Calculated properties

| Formula | Symmetry | Method | Remark | Enthalpy of mixing ΔH$_{mix}$ from the Fm$\bar{3}$m end members Cs$_2$AgInBr$_6$ and Cs$_2$AgInCl$_6$ [meV per atom] |
|---|---|---|---|---|
| AgBr$_5$ClCs$_2$In | I4mm, No. 107 | DFT (PBEsol) | doubtful: the cell and its end members may not have kept one structure | 2.697 |
| Cs2AgInBr2Cl4 | I4/mmm | DFT (PBEsol) | doubtful: the cell and its end members may not have kept one structure | 5.673 |